DFT results

Crystal	Symmetry	System	Functional	Remark	Result
CsFeF$_{4}$	Pbcm	Co at the Fe position (Co$_{\mathrm{Fe}}$), 12.5% Co	DFT (PBEsol)	not the ground state; doubtful: the moment doesn't fit the electron count, so bands are partly filled on this k-mesh	total spin magnetic moment of the cell 38.63 μB; maximum atom-resolved spin moment 4.001 μB
Ti$_{2}$TaBi	-	(110)-oriented film, about 12 Å thick, with Sb for the outermost Bi	DFT (PBEsol)	-	mean density of states in a window of roughly ±0.2 eV centred on E$_{F}$ 0.868 states/eV per atom